orthorhombic ordered Al₀.₅Ga₁.₅CO (space group Fmm2, orthorhombic) by HISS -> calculated band gap 2.40 eV
HfFeIrGa (space group F-43m) by LDA -> calculated band gap 0.00 eV
BaAg2GeS2Te2 (space group C2) by HISS+SOC -> calculated band gap 1.57 eV
TiCuAl2 (space group P4mm) by HSE06 -> calculated band gap 0.00 eV